Hf7TaC8 [Fm-3m]
functional: r2SCAN
bulk modulus: 258 GPa

Li-Ag-Cd compound LiAg₅Cd₄ [P-1, triclinic]
functional: r2SCAN
bulk modulus: 78 GPa

barium lanthanum oxide Ba₄LaO₅ [R-3m, rhombohedral]
functional: r2SCAN
bulk modulus: 84 GPa

Na₂Te₂O₅ (sodium ditellurite) [C2/c, monoclinic]
functional: r2SCAN
bulk modulus: 34 GPa

Hf-Ir-Al compound Hf₅IrAl₂ [I4/mcm, tetragonal]
functional: r2SCAN
bulk modulus: 122 GPa

spinel MnSc₂Se₄
functional: r2SCAN
bulk modulus: 64 GPa

La-Pd compound La₃Pd₄ [R-3, rhombohedral]
functional: PBEsol
bulk modulus: 83 GPa

barium copper cobalt oxide Ba₇Cu₂₄CoO₃₂ [Fmm2, orthorhombic]
functional: r²SCAN+U
bulk modulus: 83 GPa